Si on the Al site in cubic aluminum phosphide (in the q = +1 charge state) was studied in PBEsol, where its Si self-force constant (same in all directions) equals 13.6 eV/Å².
Si on As's site in zinc-blende InAs [F-43m] (charge -1) was studied in HSE06, where its Si self-force constant (same in all directions) equals 11.1 eV/Å².
Si on the N site in wurtzite aluminum nitride [P6$_3$mc] (in the q = -1 charge state) was studied in HSE06, where its on-site force constant of Si along the softest direction equals 22.8 eV/Å², its on-site force constant of Si along the intermediate principal axis equals 24.0 eV/Å² and its on-site force constant of Si along the stiffest direction equals 24.0 eV/Å².
Within r²SCAN, Si in an interstitial position in diamond (carbon) (neutral defect with 2 unpaired electrons) is found to have an on-site force constant of Si along the softest direction of 41.0 eV/Å², an on-site force constant of Si along the intermediate principal axis of 50.2 eV/Å² and an on-site force constant of Si along the stiffest direction of 57.2 eV/Å².
Si on the Al site in zinc-blende aluminum arsenide (in the q = +1 charge state) was studied in r²SCAN, where its Si self-force constant (same in all directions) equals 12.2 eV/Å².
Within HSE06, zinc-blende GeSi (assuming an ordered atomic arrangement) is found to have a Si self-force constant (same in all directions) of 13.5 eV/Å².
Within r²SCAN, Si on the As site in cubic gallium arsenide (in the q = -1 charge state) is found to have a Si self-force constant (same in all directions) of 13.2 eV/Å².
Si on Be's site in wurtzite BeO [P63mc] (charge +2) was studied in r²SCAN, where its on-site force constant of Si along the softest direction equals 44.2 eV/Å², its on-site force constant of Si along the intermediate principal axis equals 49.2 eV/Å² and its on-site force constant of Si along the stiffest direction equals 49.2 eV/Å².
Within PBEsol, Si on the N site in wurtzite gallium nitride [P6$_3$mc] (in the q = -1 charge state) is found to have an on-site force constant of Si along the softest direction of 21.8 eV/Å², an on-site force constant of Si along the intermediate principal axis of 21.8 eV/Å² and an on-site force constant of Si along the stiffest direction of 22.5 eV/Å².
Si on the In site in bixbyite indium oxide (+1 charge state, on the S$_6$ indium site) was studied in HSE06, where its on-site force constant of Si along the softest direction equals 16.6 eV/Å², its on-site force constant of Si along the intermediate principal axis equals 19.6 eV/Å² and its on-site force constant of Si along the stiffest direction equals 19.6 eV/Å².